Computed values

At the MACE-MPA-0 (machine-learned potential) level, CsKScInCl6 [R3] shows a compression modulus of 16 GPa.

At the PET-OMat-S+D3(BJ) (machine-learned potential) level, Al2 Ba1 S2 Se2 [No. 66] shows a compression modulus of 34 GPa.

At the PET-OMat-S (machine-learned potential) level, Ag2 Au1 Ti1 [No. 139] shows a compression modulus of 120 GPa.

At the PET-MAD-S 1.6 (machine-learned potential) level, K2 Sn1 Sr1 Te4 [No. 121] shows a compression modulus of 17 GPa.

According to PBEsol, Co2 Hf1 Mn2 Si4 Zr1 [No. 21] has a compression modulus of 196 GPa.

At the PBEsol level, Hf1 Ti2 Zn1 [No. 123] shows a compression modulus of 117 GPa.

According to MACE-MPA-0 (machine-learned potential), Ba3 O2 Te1 [No. 164] has a compression modulus of 45 GPa.

According to MACE-MPA-0 (machine-learned potential), Ir2 Sc1 Zr1 [No. 123] (remark: doubtful: it relaxed to a cell whose proportions differ from the given one's by over 8%) has a compression modulus of 160 GPa.

At the PBEsol level, Al5 As5 In2 Sb2 [No. 160] shows a compression modulus of 61 GPa.

At the PET-MAD-S 1.6+D3(BJ) (machine-learned potential) level, MgCd2HgS4 [P3m1] shows a compression modulus of 61 GPa.

According to MACE-MPA-0 (machine-learned potential), C8 La1 [No. 191] has a compression modulus of 212 GPa.

At the PET-OMAD-S (machine-learned potential) level, Au3 Cu2 Zr3 [No. 189] shows a compression modulus of 137 GPa.

At the PET-OMat-S (machine-learned potential) level, Ag1 Co1 Cu1 Ni1 [No. 25] shows a compression modulus of 143 GPa.

According to PBEsol, CaIr2SiGe [I4mm] has a compression modulus of 144 GPa.

According to PET-OMAD-S (machine-learned potential), C2 Mo4 P1 Si1 [No. 187] has a compression modulus of 216 GPa.

According to PBEsol, Ca1 H1 Mg1 Sb1 [No. 129] has a compression modulus of 43 GPa.